Simulation summary

We ran r2SCAN on WC-type molybdenum monocarbide (at the r2SCAN equilibrium geometry) and found that its ρ₀λ product along a (constant mean free path approximation) is 16.0 ×10⁻¹⁶ Ω m², its ρ₀λ product along c (constant mean free path approximation) is 20.5 ×10⁻¹⁶ Ω m² and its resistivity-mean free path product ρλ in the constant-λ approximation (from the orientationally averaged conductivity) is 17.3 ×10⁻¹⁶ Ω m².